First-principles data

prereaction complex for the ligand exchange AlH(CH$_3$)$_2$(g) + SiH$_2$I$_2$(g) → AlH(CH$_3$)I(g) + SiH$_2$ICH$_3$(g), singlet | ωB97X-D3(BJ) | entropy relative to the separated reactants at 298 K and 1 bar -160.3 J/(mol K) | total Hirshfeld charge of the reactant 1 fragment -0.24 e
3-atom Co cluster on the Mo(110) surface, lowest form found, unreacted with the surface | r2SCAN+rVV10 (remark: this method missed its lab check; its magnetic state differs between methods; the reference is hcp Co, though this method puts fcc lower) | energy per atom above the bulk-metal reference 0.47 eV
Al (aluminum) (Fm$\bar{3}$m, no. 225), cleavage fracture on a (111) plane decorated with Ga_Al substitutional defects, 3.63 Ga per nm² or 1 per 4 primitive cells of the plane, neutral cell, cut between atomic planes 2.30 Å apart | r²SCAN | decohesion stress at 0.25 Å opening without atomic relaxation 10.3 GPa | decohesion stress at 0.45 Å opening without atomic relaxation 12.4 GPa | decohesion stress at 0.65 Å opening without atomic relaxation 11.6 GPa | decohesion stress at 0.9 Å opening without atomic relaxation 9.36 GPa | decohesion stress at 1.4 Å opening without atomic relaxation 5.38 GPa | decohesion stress at 2.2 Å opening without atomic relaxation 2.30 GPa
4H-SiC(0001), with one OH on each top Si atom, etch step (*C)3Si(OH) + HCl(g) → (*C)2SiCl(OH) + *CH (HCl breaking the Si-C back bond), 0.98 nm² cell | rev-vdW-DF2//r2SCAN+rVV10 (remark: not checked against measurements; on the hexagonally stacked one of this polytype's two terraces) | reactant adsorption energy (negative if bound) -0.30 eV | E(product) − E(separated reactants) 2.78 eV
Br atom transfer from adsorbed Al(CH$_3$)$_2$BrCl to the Al-terminated Al$_3$Ti(110) surface, leaving Al(CH$_3$)$_2$Cl* | RPBE//rev-vdW-DF2 (remark: this method puts whole depositions too far uphill; an adsorbate has partly split) | energy of reaction with all species adsorbed separately 0.26 eV
B2 Mg$_{0.5}$Hg$_{0.5}$, r2SCAN structure | r²SCAN | specific Sharvin conductance, (001) plane 0.875 ×10¹⁵ S/m² | specific Sharvin conductance, (110) plane 0.938 ×10¹⁵ S/m² | specific Sharvin conductance, (111) plane 0.981 ×10¹⁵ S/m²
gas-phase reaction Al(CH3CH(CH2)CH3)I2 → Al(CH3CH(CH2)CH3)I + I | r2SCAN+rVV10//PBE0-D3(BJ) (remark: not checked against measurements) | reaction enthalpy at 298 K 331.6 kJ mol⁻¹
product complex of the gas-phase reaction MoH2Cp2 + Si(OSiH3)3 → MoHCp2 + SiH(OSiH3)3, doublet; second reactant: a molecular model of an E′ centre, which is a threefold Si with an unpaired electron; surface modeled: silica | ωB97X-D3(BJ) | entropy relative to the separated reactants at 298 K and 1 bar -173.8 J/(mol K) | total Hirshfeld charge of the reactant 1 fragment 0.01 e | N$_α$ − N$_β$ on the first reactant fragment 1.00
SiClN(C(CH$_3$)(NCH$_3$))(CH$_3$) adsorbed on the nickel-terminated (100) surface of δ-phase Ni$_2$Si (indexed with b < a < c) | rev-vdW-DF2 | nearest surface Ni distance from adsorbate N 1.96 Å | nearest surface Ni distance from adsorbate Si 2.20 Å | shortest Si_ads–Si_surf distance 2.75 Å | d$_{max}$(C-N) within the adsorbate 1.46 Å | d_C–C of the adsorbed species 1.50 Å | adsorbate N–Si bond length 1.81 Å
monolayer of SnSe$_2$ atop a polar In$_2$S$_3$ monolayer isostructural with α-In$_2$Se$_3$, 1×1 on 1×1 cells, the polar layer strained to fit, the polar layer's dipole towards SnSe2, which lies on its fourfold side | rev-vdW-DF2 (remark: not checked against measurements) | VBM relative to the vacuum level above -5.717 eV | conduction-band minimum (CBM) measured from the upper-surface vacuum level -5.443 eV
amorphous SiO2 with 4.1 OH per nm², Si atom (in H2ISi; bonded to 2 H and I, and to O of the surface) of the adsorbed product of the step O-H* + SiH2I2 → O-SiH2I* + HI, coverage 0.69 per nm² | PBEsol ΔSCF on r2SCAN+rVV10 geometries (remark: not checked against measurements; one small patch, and a learned potential made the glass; the surface is metastable, as it has a lower form; the product may have lower forms) | Si 2p3/2 binding energy shift with respect to Si bound to 2 H and 2 I atoms in gaseous SiH$_2$I$_2$ -0.13 eV
amorphous In-Ga oxide (In:Ga = 3:1), O atom (bonded to 4 In at 2.08 to 2.38 Å), defect-free, quenched sample 3 | r2SCAN with semicore states (remark: such values missed their lab check; a learned potential made the glass) | nuclear quadrupole coupling constant C_Q of ¹⁷O 3.33 MHz
splitting of surface-bound HI into surface-bound H and I on (112)-oriented, Si-terminated tetragonal MoSi$_2$ predosed with oxygen to a surface density of 14.5 atoms/nm², 1.24 nm² cell | optB88-vdW//rev-vdW-DF2 (remark: the same calculation in rev-vdW-DF2 missed its lab check on clean surfaces' barriers; the layer has a lower arrangement that the search missed; the surface itself rearranges; may include a further rebuilding of the surface; the clean surface's value is doubtful) | change in transition-state energy from the clean surface, with both energies relative to the gas -0.36 eV
Σ33 (225)[1-10] symmetric tilt grain boundary in fcc Rh | r²SCAN (remark: a lower structure may exist) | minimum Rh-Rh distance 2.43 Å
transition state of the gas-phase reaction Hf(CH3O)3Cp + SiH3NHSiH3 → Hf(N(SiH3)2)(CH3O)2Cp + CH3OH, singlet path; second reactant: a molecular model of an imide bridge; surface modeled: silicon nitride | ωB97X-D3(BJ) | absolute frequency of the imaginary mode 1034 1/cm | total Hirshfeld charge of the reactant 1 fragment 0.09 e
amorphous InGaZnO4 of low density (5.24 g/cm³), Ga atom (bonded to 4 O; 3.77 Å from the defect) at an O vacancy holding two H (charge 0; as two H on metals; the missing O was bonded to 2 Ga and 1 Zn; nearest metals Ga at 1.7 Å, Ga at 1.9 Å, Zn at 3.4 Å, In at 3.9 Å and Ga at 4.1 Å) | r²SCAN (remark: not checked against measurements; a learned potential made the glass; with the core hole its sign may differ) | initial-state gallium 1s core-electron binding energy minus its mean value in the film without defects 0.27 eV | initial-state chemical shift of the Ga 1s XPS binding energy from the same atom's defect-free value 0.05 eV
polar orthorhombic (Pca2_1) ZrO$_2$, Mo on 6.25% of cation sites, compensating cation vacancies on 3.12% of cation sites, stress-free, one quasi-random Zr29Mo2O64 cell | r2SCAN+rVV10 | cell volume normalized per cation site 33.72 Å^3 | mean polar off-site displacement of the anion sublattice from fluorite 0.294 Å
MoN (Pnma), H migration by the interstitial mechanism, no tunneling, in the slowest direction, along [100] | r2SCAN + harmonic transition-state theory (remark: not checked against measurements; most of the impurity would be trapped at vacancies, so a measured diffusivity would be lower) | log10 of the diffusion coefficient in m²/s at 100 °C -14.2 | log10 of the diffusion coefficient in m²/s at 400 °C -10.6 | log10 of the diffusion coefficient in m²/s at 800 °C -9.1 | apparent activation energy of the diffusion coefficient at 400 °C 0.58 eV | base-10 logarithm of the Arrhenius prefactor for diffusion in m²/s at 400 °C -6.3
interstitial C at the coincidence interface of C54 TiSi2(001) with Si-terminated 3C-SiC(111), one solute atom per 0.59 nm², matched at 3:7 surface cells, rotated by 10.7°, SiC strained by 1.6% and 1%, with a the shortest axis and c the longest | r²SCAN (remark: not checked against measurements; an idealized interface, with no sites tried inside the SiC; includes a transfer of charge that parted faces wouldn't have) | E$_{seg}$^FS, interstitial solute from bulk TiSi$_2$ to the SiC fracture surface (negative = bound) -1.00 eV
tetragonal (P42/nmc) HfO2 with Si on 6.25% of the cation sites and uncompensated vacancies on 1.56% of the O sites, stress-free, one quasi-random Hf30Si2O63 cell | PBEsol (remark: the same calculation in r2SCAN+rVV10 missed its lab check; the tetragonal cell is distorted, and is tetragonal only on average) | energy referenced to the polar Pca21 structure 1.2 meV per formula unit
gas-phase reaction Si(vinyl)(OMe)3 → Si(OMe)3 + vinyl | PBE0-D3(BJ) | R(Si-C_LG) in the reactant, LG = leaving group 1.846 Å | Wiberg-Mayer bond order to the leaving group (total) 0.81 | relaxed force constant of the breaking bond 317 N/m | atoms-in-molecules (AIM) charge on the leaving ligand in the reactant -0.71 e | bond snapping energy (electronic, unrelaxed fragments) 458 kJ mol⁻¹
the gas-phase dissociative ionization e⁻ + GeCl3(NSi2H6) → GeCl2(NSi2H6) + Cl⁺ + 2 e⁻ | ωB97M-V//ωB97X-D3(BJ) (remark: not checked against measurements) | thermochemical threshold at 0 K 16.88 eV
non-defect Hf-O bond near the interface of a-SiO$_2$ covered by a-HfO$_2$, 2.1 Å into the amorphous HfO2 from interface 1, total charge 0, reaction: Hf-O + H2 → Hf-H + H-O | RPBE + transition-state theory with a kT/h prefactor (remark: one path at one site in one model; not checked against measurements) | log10(k$_{forward}$ [s⁻¹]), ZPE included, at 125 °C -11.1 | log10(k$_{forward}$ [s⁻¹]), ZPE included, at 400 °C -1.0 | log10 of the ZPE-corrected reverse rate constant in s⁻¹ at 125 °C 10.8 | log10 of the ZPE-corrected reverse rate constant in s⁻¹ at 400 °C 11.9
the reaction CH3NCCH2* → CH3N* + CH2C* on Ru/Si-terminated CsCl-type RuSi(110) | harmonic transition-state theory on RPBE//rev-vdW-DF2 | log10 k$_{fwd}$ (s⁻¹) at 200 °C 3.7 | log10 k$_{fwd}$ (s⁻¹) at 300 °C 5.5 | log10 k$_{fwd}$ (s⁻¹) at 400 °C 6.7 | log10 of the backward rate constant in site⁻¹ s⁻¹ at 300 °C and unit coverages 1.7 | log10 of the reactive uptake coefficient per gas-surface collision at T = 300 °C -10.0